Simulation summary

Calculations on 5-atom Au cluster on the Al(111) surface (non-reacted adsorption configuration) with r²SCAN+rVV10 (remark: this method missed its lab check; a larger cell may hold a lower, longer shape) yield an energy of the heaped or upright form less the flat-lying form of 0.56 eV. With PBEsol, we obtain for a 5-atom Cu cluster on the bare, p(2×2)-reconstructed Ge(100) surface with buckled dimers (non-reacted adsorption configuration) (remark: the same calculation in r2SCAN+rVV10 missed its lab check; may include a change of the surface itself; an atom lies within the surface) an energy of the heaped or upright form less the flat-lying form of -0.45 eV.